## hcp Ru symmetric tilt grain boundary with boundary plane (11-22) and tilt axis [1-100], tensile test normal to the boundary, 0 K, zero in-plane strain, 44-site bicrystal, min. width 4.7 Å, GB separation 13 Å, 450 eV cutoff, strain defined on the clean bicrystal length
r2SCAN meta-GGA results
remark: not fully relaxed
radius of the largest cavity at a strain of 21%, from its centre to the nearest nucleus: 2.5 Å
largest lateral slip between neighbouring atoms at 21% strain: 1.9 Å